{"compound": "Ca2Ge3O8", "space_group": "No. 12", "method": "DFT (r2SCAN)", "rms displacement at 298 K (O, a) [Å]": 0.073, "rms displacement at 298 K (O, b) [Å]": 0.076, "rms displacement at 298 K (O, c) [Å]": 0.072}
{"compound": "Fe4NiMgO8", "space_group": "No. 12", "method": "r²SCAN+U", "rms displacement at 298 K (Fe, a) [Å]": 0.064, "rms displacement at 298 K (Fe, b) [Å]": 0.062, "rms displacement at 298 K (Fe, c) [Å]": 0.065, "rms displacement at 298 K (O, a) [Å]": 0.070, "rms displacement at 298 K (O, b) [Å]": 0.070, "rms displacement at 298 K (O, c) [Å]": 0.070}
{"compound": "double perovskite ZrMgLa2O6", "method": "DFT (r2SCAN)", "rms displacement at 298 K (La, a) [Å]": 0.074, "rms displacement at 298 K (La, b) [Å]": 0.075, "rms displacement at 298 K (La, c) [Å]": 0.073, "rms displacement at 298 K (Mg, a) [Å]": 0.070, "rms displacement at 298 K (Mg, b) [Å]": 0.070, "rms displacement at 298 K (Mg, c) [Å]": 0.069}
{"compound": "BiCsF6", "space_group": "No. 148", "method": "DFT (r2SCAN)", "rms displacement at 298 K (Cs, c) [Å]": 0.197, "rms displacement at 298 K (Cs, perpendicular to c) [Å]": 0.164, "rms displacement at 298 K (Bi, c) [Å]": 0.186, "rms displacement at 298 K (Bi, perpendicular to c) [Å]": 0.140, "rms displacement at 298 K (F, c) [Å]": 0.239, "rms displacement at 298 K (F, perpendicular to c) [Å]": 0.195}
{"compound": "ZnS2O6F2", "space_group": "No. 147", "method": "r²SCAN+rVV10", "rms displacement at 298 K (Zn, c) [Å]": 0.141, "rms displacement at 298 K (Zn, perpendicular to c) [Å]": 0.109, "rms displacement at 298 K (S, c) [Å]": 0.123, "rms displacement at 298 K (S, perpendicular to c) [Å]": 0.108, "rms displacement at 298 K (O, c) [Å]": 0.160, "rms displacement at 298 K (O, perpendicular to c) [Å]": 0.123}
{"compound": "olivine-type HoNaGeO4", "method": "DFT (r2SCAN)", "rms displacement at 298 K (Na, a) [Å]": 0.119, "rms displacement at 298 K (Na, b) [Å]": 0.107, "rms displacement at 298 K (Na, c) [Å]": 0.100, "rms displacement at 298 K (Ho, a) [Å]": 0.066, "rms displacement at 298 K (Ho, b) [Å]": 0.069, "rms displacement at 298 K (Ho, c) [Å]": 0.070}
{"compound": "B-Ho2O3", "method": "DFT (r2SCAN)", "rms displacement at 298 K (Ho, a) [Å]": 0.072, "rms displacement at 298 K (Ho, b) [Å]": 0.061, "rms displacement at 298 K (Ho, c) [Å]": 0.068, "rms displacement at 298 K (O, a) [Å]": 0.088, "rms displacement at 298 K (O, b) [Å]": 0.076, "rms displacement at 298 K (O, c) [Å]": 0.080}
{"compound": "NiTaP", "space_group": "No. 62", "method": "DFT (r2SCAN)", "rms displacement at 298 K (P, a) [Å]": 0.059, "rms displacement at 298 K (P, b) [Å]": 0.057, "rms displacement at 298 K (P, c) [Å]": 0.065}